crystal & space group & system & theory & volume per atom [Å3/atom] \\
\hline
Ag1 Au2 I1 Se3 Te1 & Cm, #8 & +1.5% uniaxial strain along [001] & PET-OMAD-S (machine-learned potential) & 27 \\